First-principles data

We ran r2SCAN+rVV10 on a vacuum-separated HfO2 (111) slab containing 5 cation planes and constructed from the non-centrosymmetric orthorhombic structure (space group Pca2_1) (c-axis polarization, 4 H2O added to each side of the slab, in-plane cell area 45 Å²) (remark: not checked against measurements) and found that its change from the bulk in the spacing between cation layers 1 and 2 (counted from the polarization's positive face) is 0.9 %, its change from the bulk in the spacing between cation layers 2 and 3 (counted from the polarization's positive face) is 0.9 %, its change from the bulk in the spacing between cation layers 3 and 4 (counted from the polarization's positive face) is 0.7 % and its change from the bulk in the spacing between cation layers 4 and 5 (counted from the polarization's positive face) is 0.5 %.

When an m-Hf0.5Zr0.5O2 (-111) slab in vacuum (P21/c, 5 cation layers) (alternating Hf and Zr planes, 1 O per surface per 44 Å² cell replaced by 2 Cl each) is calculated with r2SCAN+rVV10 (remark: not checked against measurements), the change from the bulk in the spacing between cation layers 1 and 2 (counted from the face with the higher vacuum level) is -0.4 %, the change from the bulk in the spacing between cation layers 2 and 3 (counted from the face with the higher vacuum level) is 0.3 %, the change from the bulk in the spacing between cation layers 3 and 4 (counted from the face with the higher vacuum level) is 0.3 % and the change from the bulk in the spacing between cation layers 4 and 5 (counted from the face with the higher vacuum level) is -0.7 %.